Calculated properties

PBEsol at r2SCAN's lattice gives a hydrogen–chlorine defect pair (H_i–Cl_Se) in zinc monoselenide (defect charge 0, point group C2v) a ⟨d(H–Zn)⟩ (defect H, 2 neighbors, 64-site cell, 1 k-point) of 1.705 Å and a ⟨d(Cl–Zn)⟩ (defect Cl, 2 neighbors, 64-site cell, 1 k-point) of 2.361 Å.